First-principles data

Task: estimate the DFT-r2SCAN result for boron trapped by the nitrogen vacancy in Ti₂AlN (P6₃/mmc) (nearest neighbors of B: 6 Ti).
Answer: d_min(B-Ti) 2.13 angstrom and distance from B to the nearest ideal N lattice site (vacant) 0.00 angstrom